Calculated properties

Calculations on a Ba$_2$OBr$_2$(010) slab in Ibam with HSE06, as a correction to r2SCAN yield an EA (HSE06) of 1.39 eV and a HSE06 ionization potential of the most stable surface of 6.01 eV.

With HSE06, as a correction to r2SCAN, we obtain for a 2H-copper aluminum oxide(10$\bar{1}$0) slab in P6$_3$/mmc an EA (HSE06) of 2.51 eV and a HSE06 ionization potential of the most stable surface of 6.00 eV.

With HSE06, as a correction to r2SCAN, we obtain for a chalcopyrite copper aluminum ditelluride(110) slab an EA (HSE06) of 3.25 eV and a HSE06 ionization potential of the most stable surface of 5.47 eV.

Calculations on a lead pyrotantalate(010) slab in Cmc2$_1$ with HSE06, as a correction to r2SCAN yield an EA (HSE06) of 3.16 eV and a HSE06 ionization potential of the most stable surface of 7.27 eV.

With HSE06, as a correction to r2SCAN, we obtain for the (010) surface of HoTaO4 in C2/c (remark: 4f levels left out) an EA (HSE06) of 2.97 eV and an E$_{vac}$ − E$_{VBM}$ (HSE06) of 8.68 eV.

With HSE06, as a correction to r2SCAN, we obtain for a barium metasilicate(10$\bar{1}$) slab in C2/c an EA (HSE06) of 1.09 eV and an E$_{vac}$ − E$_{VBM}$ (HSE06) of 7.37 eV.

Calculations on the (010) surface of Ba(ClO3)2 in Fdd2 with HSE06, as a correction to r2SCAN yield an EA (HSE06) of 1.02 eV and a HSE06 ionization potential of the most stable surface of 8.29 eV.

Calculations on a Ru$_2$Y$_5$O$_{12}$(11$\bar{2}$) slab in C2/m with HSE06, as a correction to r2SCAN yield an EA (HSE06) of 4.12 eV and an E$_{vac}$ − E$_{VBM}$ (HSE06) of 6.37 eV.

Calculations on a (10$\bar{1}$) slab of two-layer pseudowollastonite (calcium metasilicate) with HSE06, as a correction to r2SCAN yield an EA (HSE06) of 1.98 eV and a HSE06 ionization potential of the most stable surface of 8.50 eV.

With HSE06, as a correction to r2SCAN, we obtain for a CBTSe(100) slab in Ama2 (remark: about 0.9 eV more on a face of like energy) an EA (HSE06) of 2.77 eV and a HSE06 ionization potential of the most stable surface of 4.40 eV.

With HSE06, as a correction to r2SCAN, we obtain for the (0001) surface of ilmenite-type MgSnO3 in R-3 an EA (HSE06) of 2.44 eV and an E$_{vac}$ − E$_{VBM}$ (HSE06) of 6.95 eV.

Calculations on the (001) surface of Hf2GeSiO8 in I-4 with HSE06, as a correction to r2SCAN yield an EA (HSE06) of 2.37 eV and an E$_{vac}$ − E$_{VBM}$ (HSE06) of 8.85 eV.

With HSE06, as a correction to r2SCAN, we obtain for a MoYO$_3$(100) slab in Pnma (remark: about 0.5 eV less on a face of like energy) an EA (HSE06) of 1.51 eV and an E$_{vac}$ − E$_{VBM}$ (HSE06) of 4.18 eV.

In experiments on PbTiO3 (P4mm), the ionisation energy is 6.9 eV (valence band maximum relative to vacuum). With HSE06, as a correction to r2SCAN, we obtain for the (021) surface of PbTiO3 in Pbam (remark: about 0.3 eV less on a face of like energy; the crystal distorts in a learned potential) an EA (HSE06) of 3.97 eV and an E$_{vac}$ − E$_{VBM}$ (HSE06) of 6.67 eV.

Calculations on a t-lanthanum niobate(001) slab with HSE06, as a correction to r2SCAN yield an EA (HSE06) of 2.31 eV and an E$_{vac}$ − E$_{VBM}$ (HSE06) of 8.07 eV.

Calculations on a hafnium germanate(100) slab in I4$_1$/amd with HSE06, as a correction to r2SCAN yield an EA (HSE06) of 2.78 eV and an E$_{vac}$ − E$_{VBM}$ (HSE06) of 9.07 eV.